First-principles data

Within r²SCAN, a Sc2Se2S(1 3 1) slab (space group C2/m) (terminated by S over Sc4Se4) is found to have a half the trace of the surface stress tensor (tensile positive) of 0.9 N/m. The (01-18) surface plane of SnSe2 (stannic selenide) (space group R-3m) (terminated by Se (out of SnSe2) over SnSe (out of SnSe2) and SnSe2) was studied in r²SCAN+rVV10, where its half the trace of the surface stress tensor (tensile positive) equals 0.4 N/m. Within r²SCAN, a Hf4CoP(1 0 0) slab (space group P4/mcc) (terminated by a half-occupied layer of P over Hf) is found to have a half the trace of the surface stress tensor (tensile positive) of -0.2 N/m. The (0001) surface of Rh5B4 (space group P63/mmc) (ending in Rh over B) was studied in r²SCAN, where its half the trace of the surface stress tensor (tensile positive) equals 3.7 N/m. Within r²SCAN, a Cu7Ag(0 1 1) slab (space group Pmmm) (terminated by a half-occupied layer of Cu over Cu, Cu, Cu and Ag) is found to have a half the trace of the surface stress tensor (tensile positive) of 1.6 N/m. The (0 0 1) surface plane of Sb2S3 (antimony(III) sulfide) (space group C2/m) (terminated by S over Sb) was studied in r²SCAN+rVV10, where its half the trace of the surface stress tensor (tensile positive) equals 0.1 N/m. Within r²SCAN, a γ′-tetrairon mononitride(1 1 0) slab (space group Pm-3m) (terminated by a half-occupied layer of Fe over Fe2N) is found to have a half the trace of the surface stress tensor (tensile positive) of -0.3 N/m. Within r²SCAN+rVV10, an ordered AgIn0.5Ga0.5Te2(0 0 1) slab (space group I-42m) (terminated by a half-occupied layer of Ag over 2 Te) is found to have a half the trace of the surface stress tensor (tensile positive) of 0.1 N/m. Within r²SCAN, the (110) surface of Nb6O (space group C2/m) (ending in half a plane of O over Nb) is found to have a half the trace of the surface stress tensor (tensile positive) of 2.2 N/m. Within r²SCAN, a NbCoRuZn(1 1 0) slab (space group F-43m) (terminated by NbCoRuZn over NbCoRuZn) is found to have a half the trace of the surface stress tensor (tensile positive) of 2.9 N/m. a NbCuGa2(1 1 1) slab (space group P4/mmm) (terminated by NbCuGa2 over NbCuGa2) was studied in r²SCAN, where its half the trace of the surface stress tensor (tensile positive) equals 2.8 N/m. The (010) surface of Sm3Ru (space group Pnma) (ending in Sm over SmRu) was studied in r²SCAN, where its half the trace of the surface stress tensor (tensile positive) equals 1.1 N/m. a NiSi3P3(0 0 1) slab (space group P2_1) (terminated by P over SiP) was studied in r²SCAN, where its half the trace of the surface stress tensor (tensile positive) equals 2.6 N/m. a Sr3Ag4In4(1 2 1) slab (space group Immm) (terminated by In over Ag) was studied in r²SCAN, where its half the trace of the surface stress tensor (tensile positive) equals 0.6 N/m. The (1 1 0) surface plane of Tl2CS3 (thallous thiocarbonate) (space group C2/c) (terminated by Tl over S) was studied in r²SCAN+rVV10, where its half the trace of the surface stress tensor (tensile positive) equals 0.0 N/m. Within r²SCAN, a Mo4CrSi3(1 0 0) slab (space group I4/mcm) (terminated by Mo over Si) is found to have a half the trace of the surface stress tensor (tensile positive) of 2.7 N/m. Within r²SCAN, the (100) surface of BaAu2Al (space group Pnma) (ending in Au over Au and Ba) is found to have a half the trace of the surface stress tensor (tensile positive) of 0.2 N/m. a SrPt5(10-10) slab (space group P6/mmm) (terminated by a half-occupied layer of SrPt over Pt) was studied in r²SCAN, where its half the trace of the surface stress tensor (tensile positive) equals 1.8 N/m. Within r²SCAN+rVV10, a ZrSeS2(1 0 1) slab (space group P2_1/m) (terminated by S over Se) is found to have a half the trace of the surface stress tensor (tensile positive) of 0.3 N/m. Within r²SCAN+rVV10, a rock-salt gadolinium monotelluride(1 1 1) slab (terminated by a half-occupied layer of Gd over Te) is found to have a half the trace of the surface stress tensor (tensile positive) of 0.4 N/m. Within r²SCAN+rVV10, a BaZnBi2(1 0 1) slab (space group I4/mmm) (terminated by a half-occupied layer of Bi over Bi and Zn) is found to have a half the trace of the surface stress tensor (tensile positive) of 0.6 N/m. Within r²SCAN+rVV10, a B1 thorium monoarsenide(1 0 0) slab (terminated by ThAs over ThAs) is found to have a half the trace of the surface stress tensor (tensile positive) of 1.9 N/m. Within r²SCAN, a Zn2AlO2N(3 1 0) slab (space group Cmc2_1) (terminated by ZnO over ZnAlON) is found to have a half the trace of the surface stress tensor (tensile positive) of -0.9 N/m. a Ni3AuSi6(01-12) slab (space group R-3m) (terminated by Si over Si and NiSi) was studied in r²SCAN, where its half the trace of the surface stress tensor (tensile positive) equals -0.5 N/m.